Computed values

| Compound | Theory | Remark | Schottky barrier height for electrons [eV] | Schottky barrier height for holes [eV] |
|---|---|---|---|---|
| I41md NbAs(103) on F-43m BeTe(110) | r2SCAN+rVV10 with HSE06 band edges | this method failed a lab check: a barrier's change between two metals on one substrate | 1.56 | 0.828 |
| Ag(110) deposited on Ga2S3(010) | r2SCAN+rVV10 with HSE06 band edges | this method failed a lab check: a barrier's change between two metals on one substrate | 1.21 | 1.76 |